With r2SCAN+U, we obtain for CoPO$_{4}$ in P2$_{1}$/c an EFG V$_{zz}$ (Co) of 14.7 ×10²¹ V/m², a η of the EFG at Co of 0.39, a magnitude of C$_{Q}$(Co) of 150 MHz, a highest Co NQR frequency of 31.6 MHz, an EFG V$_{zz}$ (P) of -1.25 ×10²¹ V/m² and a η of the EFG at P of 0.52.
Calculations on NpI$_{3}$ in Cmcm with r2SCAN+rVV10 yield an average partial charge on neptunium by Bader partitioning of 1.80 e and an average partial charge on iodine by Bader partitioning of -0.60 e.